Calculated properties

the reactant complex of the gas-phase ligand exchange SiH2(CH2CH3)(N(CH3)2) + Zn(C2H5)2 → SiH(CH2CH3)2(N(CH3)2) + ZnH(C2H5) (singlet) was studied in ωB97X-D3(BJ), where its Zn-H distance (bond that the reaction forms) equals 3.17 Å and its Zn-H Mayer bond order (bond that the reaction forms) equals 0.00.